First-principles data

Q: What does DFT-PBEsol give for vacancy-compensated Pb-doped Pca2₁ HfO₂, Pb on 3.12% of cation sites and vacancies on 1.56% of O sites (stress-free, one quasi-random Hf31PbO63 cell) (remark: not checked against measurements)?
A: The mean optical permittivity is 5.22.

Task: estimate the DFT (r2SCAN) result for the tetragonal (P42/nmc) phase of Hf₀.₅Zr₀.₅O₂ doped with Fe on 12.5% of cation sites, with 3.12% of the O sites vacant for charge compensation (stress-free, one quasi-random Hf14Zr14Fe4O62 cell) (remark: not checked against measurements; the tetragonal cell is distorted, and is tetragonal only on average).
Answer: mean optical permittivity 5.04

Task: estimate the DFT (LDA) result for tetragonal (P42/nmc) HfO2 with La on 6.25% of the cation sites and compensating vacancies on 1.56% of the O sites (clamped to the polar phase's (111) plane at +2% biaxial strain, in its own lowest orientation, one quasi-random Hf30La2O63 cell) (remark: not checked against measurements; the tetragonal cell is distorted, and is tetragonal only on average).
Answer: mean optical permittivity 5.10

Task: estimate the r2SCAN+rVV10 result for monoclinic P21/c ZrO₂ with 18.8% cation-site Tm doping and 4.69% of O sites vacant for charge compensation (stress-free, one quasi-random Zr26Tm6O61 cell) (remark: not checked against measurements; the monoclinic phase is strongly distorted).
Answer: mean optical permittivity 4.65

Q: What does r2SCAN+rVV10 give for cerium-doped tetragonal-phase ZrO₂ (P42/nmc), doping level 6.25% of cation sites (clamped to the polar phase's (111) plane at -2% biaxial strain, in its own lowest orientation, one quasi-random Zr30Ce2O64 cell) (remark: not checked against measurements)?
A: The mean optical permittivity is 5.22.

Q: What does r2SCAN+rVV10 give for vacancy-compensated Lu-doped Pca2₁ Hf₀.₅Zr₀.₅O₂, Lu on 6.25% of cation sites and vacancies on 1.56% of O sites (stress-free, one quasi-random Hf15Zr15Lu2O63 cell) (remark: not checked against measurements)?
A: The mean optical permittivity is 4.83.

Q: What does DFT (LDA) give for HfO₂:La,F (P21/c monoclinic) with 6.25% cation-site La and 3.12% anion-site F (stress-free, one quasi-random Hf30La2O62F2 cell) (remark: not checked against measurements)?
A: The mean optical permittivity is 4.90.

Q: What does DFT (r2SCAN) give for Hf₀.₅Zr₀.₅O₂:Te (Pca2₁, Te on 6.25% of cation sites) (stress-free, one quasi-random Hf15Zr15Te2O64 cell) (remark: not checked against measurements)?
A: The mean optical permittivity is 5.00.

Q: What does hybrid DFT (HSE06) give for ZrO₂:Al,F (P21/c monoclinic) with 6.25% cation-site Al and 3.12% anion-site F (stress-free, one quasi-random Zr30Al2O62F2 cell) (remark: not checked against measurements)?
A: The mean optical permittivity is 4.39.

Task: estimate the DFT (r2SCAN) result for monoclinic (P21/c) Hf0.5Zr0.5O2 with La on 6.25% of the cation sites, Si on 3.12% of the cation sites and compensating vacancies on 1.56% of the O sites (stress-free, one quasi-random Zr15Hf14La2SiO63 cell) (remark: not checked against measurements).
Answer: mean optical permittivity 4.58

Task: estimate the DFT (LDA) result for the tetragonal (P42/nmc) phase of Hf₀.₅Zr₀.₅O₂ doped with Sc on 6.25% of cation sites, with 1.56% of the O sites vacant for charge compensation (stress-free, one quasi-random Hf15Zr15Sc2O63 cell) (remark: not checked against measurements).
Answer: mean optical permittivity 5.38

Q: What does DFT-PBEsol give for tetragonal (P42/nmc) ZrO2 with Mg on 9.38% of the cation sites and compensating vacancies on 4.69% of the O sites (stress-free, one quasi-random Zr29Mg3O61 cell) (remark: not checked against measurements)?
A: The mean optical permittivity is 5.34.

Q: What does hybrid DFT (HSE06) give for the tetragonal (P42/nmc) phase of HfO₂ doped with In on 12.5% of cation sites, with 3.12% of the O sites vacant for charge compensation (stress-free, one quasi-random Hf28In4O62 cell) (remark: not checked against measurements; the tetragonal cell is distorted, and is tetragonal only on average; the cell is held, and may deform if free)?
A: The mean optical permittivity is 4.38.

Task: estimate the hybrid DFT (HSE06) result for tetragonal (P42/nmc) Hf0.5Zr0.5O2 with Al on 12.5% of the cation sites and W on 6.25% of the cation sites (stress-free, one quasi-random Hf13Zr13Al4W2O64 cell) (remark: not checked against measurements; the tetragonal cell is distorted, and is tetragonal only on average).
Answer: mean optical permittivity 4.45

Task: estimate the DFT (LDA) result for tetragonal (P42/nmc) ZrO2 with La on 12.5% of the cation sites and compensating vacancies on 3.12% of the O sites, with the dopants filling adjacent cation planes in turn, normal to the polar phase's a axis (stress-free, Zr28La4O62 cell) (remark: not checked against measurements; the tetragonal cell is distorted, and is tetragonal only on average; the cell is held, and may deform if free).
Answer: mean optical permittivity 5.43

Task: estimate the DFT-PBEsol result for monoclinic (P21/c) ZrO2 with Y on 12.5% of the cation sites, Ti on 6.25% of the cation sites and compensating vacancies on 3.12% of the O sites (stress-free, one quasi-random Zr26Y4Ti2O62 cell) (remark: not checked against measurements).
Answer: mean optical permittivity 5.18